Computed values

When orthorhombic TiLiK2As2 [Ibam, orthorhombic] is calculated with r2SCAN+rVV10, the principal component of the electric field gradient at the potassium site is -0.34 ×10²¹ V/m², the K quadrupolar asymmetry parameter ηQ is 0.02, the K quadrupolar coupling magnitude is 0.490 MHz, the maximum potassium nuclear quadrupole resonance (NQR) frequency is 0.245 MHz, the principal component of the electric field gradient at the lithium site is 0.104 ×10²¹ V/m² and the Li quadrupolar asymmetry parameter ηQ is 0.98.